First-principles data

Calculations on Cd5PbSe6 [P-3m1] with PBEsol yield a formation energy per atom of -0.48 eV atom⁻¹. Calculations on SrNb2V2O11 [R-3m] with PBE+U yield a formation energy per atom of -2.85 eV atom⁻¹. Calculations on SnSi4CGe4 [R3m] with r2SCAN yield a formation energy per atom of 0.30 eV atom⁻¹. Calculations on TaNiSi [F-43m] with PBE yield a formation energy per atom of -0.33 eV atom⁻¹. With r2SCAN, we obtain for Ti4Pt3NiSi8 [Pm] a formation energy per atom of -0.49 eV atom⁻¹. Calculations on NiAg2Cu4 [I4mm] with PBEsol yield a formation energy per atom of 0.06 eV atom⁻¹. Calculations on ordered Mg0.75Cd0.25F2 [Amm2] with PBEsol yield a formation energy per atom of -3.18 eV atom⁻¹. Calculations on CsPbClBr2 [P4/mmm] with LDA yield a formation energy per atom of -1.65 eV atom⁻¹. Calculations on β-BiI [C2/m] (started as C2/m (form 1)) with vdW-DF-cx (remark: doubtful: it includes the strain energy of another functional's geometry) yield a formation energy per atom of -0.51 eV atom⁻¹. Experiment gives it a formation enthalpy of -13.33 kcal/mol (298 K). Calculations on InAu7O4 [C2/m] with r2SCAN yield a formation energy per atom of -0.07 eV atom⁻¹. Calculations on ordered HgS0.5Se0.5 [R-3m] with RPBE (remark: doubtful: it includes the strain energy of another functional's geometry) yield a formation energy per atom of 0.23 eV atom⁻¹. With PBE, we obtain for TmMn6InSn5 [P-6m2] a formation energy per atom of -0.09 eV atom⁻¹. With PBEsol, we obtain for Zn2AsBr [P3m1] (remark: doubtful: it includes the strain energy of another functional's geometry) a formation energy per atom of -0.33 eV atom⁻¹. With SevenNet-0 (machine-learned potential), we obtain for ordered Ru2Ge0.5Si0.5 [P-6m2] a formation energy per atom of -0.21 eV atom⁻¹. With PBEsol, we obtain for NbSnTe4 [P-3m1] (remark: doubtful: it includes the strain energy of another functional's geometry) a formation energy per atom of -0.18 eV atom⁻¹. With PET-OMAD-S (machine-learned potential), we obtain for TaNbAsBi [Imm2] a formation energy per atom of -0.12 eV atom⁻¹. With PBE, we obtain for LaGeSi [I-4m2] a formation energy per atom of -0.67 eV atom⁻¹. Calculations on Pb3SSeTe [Imm2] with LAK (remark: doubtful: it includes the strain energy of another functional's geometry) yield a formation energy per atom of -0.60 eV atom⁻¹. Calculations on AgHfS2 [R3m] with PBE yield a formation energy per atom of -0.92 eV atom⁻¹. With LDA, we obtain for Lu2In3Ga3 [Pmm2] (remark: doubtful: it includes the strain energy of another functional's geometry) a formation energy per atom of -0.42 eV atom⁻¹. With SevenNet-0 (machine-learned potential), we obtain for L21 LuCu2In a formation energy per atom of -0.33 eV atom⁻¹. Calculations on Cs2BaTiS4 [P-3m1] with PBE yield a formation energy per atom of -1.15 eV atom⁻¹. With PBE, we obtain for ordered Nb0.5Ta0.5Co3 [P4/mmm] a formation energy per atom of -0.18 eV atom⁻¹. With PBE, we obtain for Cd6SnSe7 [I4/mmm] a formation energy per atom of -0.48 eV atom⁻¹.